Simulation summary

formula & symmetry & system & functional & calculated energy band gap [eV] \\
\hline
IrCs$_2$Cl$_4$Br$_2$(100) surface & No. 139 & 11.1-Å-thick slab & r2SCAN & 0.00 \\